At the PBEsol on HSE06 geometries level, C on N's site in BN [F-43m] (charge 0, spin 1/2, about C3v symmetry, nucleus: B with 4 N at 1.56 Å, 3.88 Å from the atom with the most spin, mean of 3 alike) shows a ¹¹B isotropic HFCC of 0.34 MHz, an axial part b of the boron-11 hyperfine tensor (where A∥ = a + 2b) of 0.80 MHz, an e²qQ/h for ¹¹B of -0.12 MHz and a net spin within the atom's Voronoi cell of 0.004 electrons.